Computed values

AlH2Cp adsorbed on Al/Ni-terminated NiAl(110) | rev-vdW-DF2 (remark: some starts fell apart, so it may be short-lived) | minimum bond length from adsorbed-species aluminum to surface nickel 2.35 Å | shortest bond between an Al atom of the adsorbate and an Al atom of the surface 2.84 Å | minimum bond length from adsorbed-species hydrogen to surface nickel 1.54 Å | longest C-C bond length in the adsorbate 1.46 Å | maximum Al–C bond distance in the adsorbate 2.13 Å | maximum Al–H bond distance in the adsorbate 1.91 Å